First-principles data

Within r²SCAN+rVV10, N,N'-di-tert-butylacetamidine adsorbed on bare Cu(111) (intact molecule, surface coverage 0.67 nm^-2) is found to have an E_def(surface) of 0.11 eV, a deformation energy of the adsorbate of 0.43 eV, an adsorbate-surface interaction energy relative to the deformed fragments of -1.60 eV and a nonlocal dispersion component of E_ads of -0.85 eV.

SiCl4 adsorbed on fluorinated anatase TiO2(001), with 4.7 terminal F per nm² (coverage 0.78 per nm², intact) was studied in r²SCAN+rVV10 (remark: the real surface's reconstruction is left out), where its E_def(surface) equals 1.81 eV, its deformation energy of the adsorbate equals 2.86 eV, its adsorbate-surface interaction energy relative to the deformed fragments equals -5.70 eV, its nonlocal dispersion component of E_ads equals -0.54 eV, its ΔZPE_ads equals 0.03 eV and its highest harmonic wavenumber of the adsorbate equals 835 cm-1.

Within r²SCAN+rVV10, InMe3 adsorbed on hydroxylated monoclinic HfO2(-111), with 2.3 terminal OH, 2.3 bridging OH and 2.3 H2O per nm² (coverage 0.76 per nm², intact) (remark: a bond of the surface opens) is found to have an E_def(surface) of 0.58 eV, a deformation energy of the adsorbate of 0.28 eV, an adsorbate-surface interaction energy relative to the deformed fragments of -2.01 eV and a nonlocal dispersion component of E_ads of -0.46 eV.

BuSH adsorbed on bare Si(100), with buckled dimers (p(2×2)) (coverage 0.85 per nm², intact) was studied in r²SCAN+rVV10, where its E_def(surface) equals 0.20 eV, its deformation energy of the adsorbate equals 0.07 eV, its adsorbate-surface interaction energy relative to the deformed fragments equals -1.80 eV and its nonlocal dispersion component of E_ads equals -0.39 eV.

Within r²SCAN+rVV10, HfI4 adsorbed on bare θ-TaN(0001), ending in Ta (coverage 1.12 per nm², intact) (remark: partly dissociated, with a bond stretched by over 18%; the surface is metastable, as it has a lower form) is found to have an E_def(surface) of 0.24 eV, a deformation energy of the adsorbate of 4.76 eV, an adsorbate-surface interaction energy relative to the deformed fragments of -11.19 eV, a nonlocal dispersion component of E_ads of -1.34 eV, a ΔZPE_ads of 0.02 eV and a highest harmonic wavenumber of the adsorbate of 211 cm-1.

Within r²SCAN+rVV10, acetic acid adsorbed on hydroxylated bixbyite In2O3(111), with 3.4 bridging OH per nm² (intact molecule, surface coverage 0.56 nm^-2) (remark: at best metastable, as a reacted form is lower in r2SCAN+rVV10) is found to have an E_def(surface) of 1.02 eV, a deformation energy of the adsorbate of 2.19 eV, an adsorbate-surface interaction energy relative to the deformed fragments of -4.32 eV and a nonlocal dispersion component of E_ads of -0.37 eV.

RuCp2 adsorbed on Ru(0001), with a quarter layer of O in hcp hollows (2×2) (coverage 0.99 per nm², intact) was studied in r²SCAN+rVV10, where its E_def(surface) equals 0.04 eV, its deformation energy of the adsorbate equals 0.39 eV, its adsorbate-surface interaction energy relative to the deformed fragments equals -1.50 eV and its nonlocal dispersion component of E_ads equals -0.69 eV.

thiophene adsorbed on bare Mo(110) (coverage 0.89 per nm², intact) was studied in r²SCAN+rVV10 (remark: at best metastable, as a reacted form is lower in r2SCAN+rVV10), where its E_def(surface) equals 0.23 eV, its deformation energy of the adsorbate equals 2.38 eV, its adsorbate-surface interaction energy relative to the deformed fragments equals -5.49 eV and its nonlocal dispersion component of E_ads equals -0.60 eV.

Within r²SCAN+rVV10, BuSH adsorbed on bare Rh(111) (intact molecule, surface coverage 1.01 nm^-2) (remark: at best metastable, as a reacted form is lower in r2SCAN+rVV10) is found to have an E_def(surface) of 0.16 eV, a deformation energy of the adsorbate of 0.13 eV, an adsorbate-surface interaction energy relative to the deformed fragments of -2.28 eV and a nonlocal dispersion component of E_ads of -0.62 eV.

Within r²SCAN+rVV10, AlCl3 on the TiN(111) surface with a full monolayer of F substituting for the next N layer (intact molecule, surface coverage 1.08 nm^-2) (remark: an idealized termination; at best metastable, as a reacted form is lower in r2SCAN+rVV10) is found to have an E_def(surface) of 0.30 eV, a deformation energy of the adsorbate of 0.25 eV, an adsorbate-surface interaction energy relative to the deformed fragments of -1.34 eV, a nonlocal dispersion component of E_ads of -0.36 eV, a ΔZPE_ads of 0.03 eV and a highest harmonic wavenumber of the adsorbate of 578 cm-1.

benzene adsorbed on bare monoclinic WO3(001) (intact molecule, surface coverage 0.92 nm^-2) was studied in r²SCAN+rVV10, where its E_def(surface) equals 0.06 eV, its deformation energy of the adsorbate equals 0.01 eV, its adsorbate-surface interaction energy relative to the deformed fragments equals -0.67 eV and its nonlocal dispersion component of E_ads equals -0.38 eV.

Within r²SCAN+rVV10, SiF2 on α-quartz SiO2(0001) with 9.7 geminal silanols per nm² (intact molecule, surface coverage 0.70 nm^-2) is found to have an E_def(surface) of 0.38 eV, a deformation energy of the adsorbate of 0.09 eV, an adsorbate-surface interaction energy relative to the deformed fragments of -1.18 eV, a nonlocal dispersion component of E_ads of -0.17 eV, a ΔZPE_ads of 0.04 eV and a highest harmonic wavenumber of the adsorbate of 771 cm-1.

Within r²SCAN+rVV10, AlMe3 adsorbed on bare bixbyite Y2O3(111) (intact molecule, surface coverage 0.52 nm^-2) is found to have an E_def(surface) of 0.33 eV, a deformation energy of the adsorbate of 0.71 eV, an adsorbate-surface interaction energy relative to the deformed fragments of -3.97 eV and a nonlocal dispersion component of E_ads of -0.37 eV.

atomic chlorine adsorbate on unpassivated IrO2(110) (areal density of adsorbates: 0.83 nm⁻²) was studied in r²SCAN+rVV10 (remark: the thin slab distorts), where its E_def(surface) equals 0.21 eV, its adsorbate-surface interaction energy relative to the deformed fragments equals -3.69 eV, its nonlocal dispersion component of E_ads equals -0.18 eV, its ΔZPE_ads equals 0.04 eV and its highest harmonic wavenumber of the adsorbate equals 369 cm-1.

Within r²SCAN+rVV10, SiH2(NEt2)2 adsorbed on bare α-Al2O3(0001) (coverage 0.73 per nm², intact) (remark: partly dissociated, with a bond stretched by over 18%) is found to have an E_def(surface) of 1.75 eV, a deformation energy of the adsorbate of 4.07 eV, an adsorbate-surface interaction energy relative to the deformed fragments of -9.16 eV and a nonlocal dispersion component of E_ads of -0.80 eV.

Within r²SCAN+rVV10, C2H6/monolayer MoS2, freestanding (intact molecule, surface coverage 0.72 nm^-2) is found to have an E_def(surface) of 0.00 eV, a deformation energy of the adsorbate of 0.00 eV, an adsorbate-surface interaction energy relative to the deformed fragments of -0.19 eV and a nonlocal dispersion component of E_ads of -0.15 eV.

hexafluorobutadiene adsorbed on fluorinated wurtzite ZnO(10-10), with 11.9 F per nm² (intact molecule, surface coverage 0.75 nm^-2) was studied in r²SCAN+rVV10 (remark: the surface is metastable, as it has a lower form; a bond of the surface opens), where its E_def(surface) equals 2.96 eV, its deformation energy of the adsorbate equals 4.08 eV, its adsorbate-surface interaction energy relative to the deformed fragments equals -8.01 eV and its nonlocal dispersion component of E_ads equals -0.48 eV.

Within r²SCAN+rVV10, atomic N adsorbed on fluorinated monoclinic ZrO2(-111), with 18.0 F per nm² (coverage 0.75 per nm²) (remark: distant slab atoms move, so it may depend on the cell's size; the surface is metastable, as it has a lower form; a bond of the surface opens) is found to have an E_def(surface) of 2.30 eV, an adsorbate-surface interaction energy relative to the deformed fragments of -3.02 eV, a nonlocal dispersion component of E_ads of -0.01 eV, a ΔZPE_ads of 0.11 eV and a highest harmonic wavenumber of the adsorbate of 1152 cm-1.

Within r²SCAN+rVV10, SiPh(OMe)3 adsorbed on bare Cu2O(111) (intact molecule, surface coverage 0.81 nm^-2) (remark: the surface is metastable, as it has a lower form) is found to have an E_def(surface) of 1.67 eV, a deformation energy of the adsorbate of 2.24 eV, an adsorbate-surface interaction energy relative to the deformed fragments of -6.38 eV and a nonlocal dispersion component of E_ads of -0.94 eV.

Within r²SCAN+rVV10, NiCp2 adsorbed on bare C54-TiSi2(001) (intact molecule, surface coverage 0.64 nm^-2) (remark: partly dissociated, with a bond stretched by over 18%; the thin slab distorts; the surface is metastable, as it has a lower form; a bond of the surface opens) is found to have an E_def(surface) of 1.28 eV, a deformation energy of the adsorbate of 3.71 eV, an adsorbate-surface interaction energy relative to the deformed fragments of -8.36 eV and a nonlocal dispersion component of E_ads of -0.72 eV.

benzotriazole adsorbed on Ir(111), with a quarter layer of O in fcc hollows (2×2) (coverage 0.98 per nm², intact) was studied in r²SCAN+rVV10, where its E_def(surface) equals 0.13 eV, its deformation energy of the adsorbate equals 0.06 eV, its adsorbate-surface interaction energy relative to the deformed fragments equals -2.08 eV and its nonlocal dispersion component of E_ads equals -0.47 eV.

tricarbonyl(1,3-cyclohexadiene)ruthenium adsorbed on bare W(110) (intact molecule, surface coverage 0.88 nm^-2) was studied in r²SCAN+rVV10 (remark: at best metastable, as a reacted form is lower in r2SCAN+rVV10), where its E_def(surface) equals 0.76 eV, its deformation energy of the adsorbate equals 5.38 eV, its adsorbate-surface interaction energy relative to the deformed fragments equals -11.91 eV and its nonlocal dispersion component of E_ads equals -1.14 eV.

Within r²SCAN+rVV10, BuOH adsorbed on bare Co(0001) (intact molecule, surface coverage 1.19 nm^-2) is found to have an E_def(surface) of 0.08 eV, a deformation energy of the adsorbate of 0.04 eV, an adsorbate-surface interaction energy relative to the deformed fragments of -1.12 eV and a nonlocal dispersion component of E_ads of -0.45 eV.

H2O2 adsorbed on β-Si3N4(0001) with 6.0 NH2 and 6.0 NH per nm² (coverage 0.67 per nm², intact) was studied in r²SCAN+rVV10, where its E_def(surface) equals 0.30 eV, its deformation energy of the adsorbate equals 0.06 eV, its adsorbate-surface interaction energy relative to the deformed fragments equals -1.09 eV, its nonlocal dispersion component of E_ads equals -0.16 eV, its ΔZPE_ads equals 0.07 eV and its highest harmonic wavenumber of the adsorbate equals 3112 cm-1.

Within r²SCAN+rVV10, HNMe2 adsorbed on bare Si0.5Ge0.5(100), with buckled dimers (p(2×2)) (intact molecule, surface coverage 0.82 nm^-2) (remark: one random arrangement of the alloy) is found to have an E_def(surface) of 0.24 eV, a deformation energy of the adsorbate of 0.06 eV, an adsorbate-surface interaction energy relative to the deformed fragments of -2.29 eV and a nonlocal dispersion component of E_ads of -0.28 eV.

atomic oxygen adsorbate on unpassivated InAs(110) (areal density of adsorbates: 0.64 nm⁻²) was studied in r²SCAN+rVV10 (remark: a bond of the surface opens), where its E_def(surface) equals 0.90 eV, its adsorbate-surface interaction energy relative to the deformed fragments equals -4.99 eV, its nonlocal dispersion component of E_ads equals -0.06 eV, its ΔZPE_ads equals 0.07 eV and its highest harmonic wavenumber of the adsorbate equals 694 cm-1.

Within r²SCAN+rVV10, adsorbed H2Se on clean NiAl(110) (intact molecule, surface coverage 1.08 nm^-2) (remark: at best metastable, as a reacted form is lower in r2SCAN+rVV10) is found to have an E_def(surface) of 0.20 eV, a deformation energy of the adsorbate of 0.01 eV, an adsorbate-surface interaction energy relative to the deformed fragments of -0.71 eV, a nonlocal dispersion component of E_ads of -0.20 eV, a ΔZPE_ads of 0.06 eV and a highest harmonic wavenumber of the adsorbate of 2290 cm-1.

Within r²SCAN+rVV10, atomic hydrogen adsorbate on unpassivated GaAs(110) (areal density of adsorbates: 0.74 nm⁻²) is found to have an E_def(surface) of 1.28 eV, an adsorbate-surface interaction energy relative to the deformed fragments of -2.94 eV, a nonlocal dispersion component of E_ads of -0.02 eV, a ΔZPE_ads of 0.20 eV and a highest harmonic wavenumber of the adsorbate of 2170 cm-1.